Computed values

With MACE-MPA-0 (machine-learned potential), we obtain for AgCu3Al4 in Cmmm a frequency of the lowest Γ-point optical mode (negative values denote imaginary frequencies) of 41.34 cm-1. With BLYP, we obtain for HfCo2Cu in P4/mmm a density of states within about 0.2 eV of the Fermi energy of 0.948 states/eV per atom, a Fermi velocity averaged over the Fermi surface of 1.900 10⁵ m/s, a degree of spin polarisation around E_F of -79.06 % and a largest single-site spin moment (m_max) of 0.447 Bohr magnetons. Calculations on Al4NAsSb2 in R3m, #160 with GGA-PBEsol (remark: without LO-TO splitting) yield a highest phonon wavenumber at q = 0 (without LO–TO splitting) of 683 cm-1. Calculations on Cd2Zn4S5Se in R3m with GGA-PBEsol yield a volume per atom of 21.5 Å³/atom. With GGA-PBEsol, we obtain for La2FeZnO6 in R-3, #148 (pressurized to 10 GPa) a density of states within about 0.2 eV of the Fermi energy of 0.528 states/eV per atom, a degree of spin polarisation around E_F of -100 % and a largest single-site spin moment (m_max) of 1.607 Bohr magnetons. With optPBE-vdW, we obtain for FrCdI3 in Pm-3m an incompressibility of 20 GPa. With r²SCAN, we obtain for NaScBi2O6 in R3, #146 (+1.5% (0001) biaxial strain) a volume per atom of 14.2 Å³/atom. Calculations on Hf2Mn3Ga in R-3m, #166 with GGA-PBEsol (remark: without LO-TO splitting) yield a highest phonon wavenumber at q = 0 (without LO–TO splitting) of 351 cm-1. Calculations on BaAg2SiSe4 in I-42m, #121 (+0.5% (001) biaxial strain) with LDA (remark: doubtful: the gap is so narrow that the bands may be crossed or inverted) yield a computed smallest valence-to-conduction band gap at the same k-point of 0.742 eV. With GGA-PBEsol, we obtain for AgLuZn in P-62m, #189 a modulus of rigidity (Hill average) of 38.55 GPa, a Young's modulus E in the Hill approximation of 101.2 GPa, a c11 of 136.0 GPa, a c12 of 57.28 GPa, a c13 of 78.29 GPa and a c33 of 112.4 GPa. With HSE06, we obtain for TiAuZnGa in Pmmm a computed energy gap of 0.00 eV. Calculations on HgBiAs in P3m1, #156 with GGA-PBEsol yield a density of states within about 0.4 eV of the Fermi energy of 0.325 states/eV per atom.